1. V₂AlO₄ in I4₁/amd, (1 1 0)-oriented surface, V₂O₄-terminated, with Al beneath: DFT-r2SCAN workfunction 4.03 eV
2. Cr₃In₂O₈ in C2/m, (0 0 1)-oriented surface, terminated by a half-occupied layer of O, with a half-occupied layer of Cr, a half-occupied layer of O and In beneath: DFT-r2SCAN workfunction 5.52 eV
3. Ta2Mo2C3 in C2/m, (31-1) surface, ending in Mo over Ta2C3: DFT-r2SCAN workfunction 3.89 eV
4. Sn₂CuZr in P4/nmm, (1 0 0)-oriented surface, Sn2CuZr-terminated, with Sn2CuZr beneath: DFT-r2SCAN workfunction 4.28 eV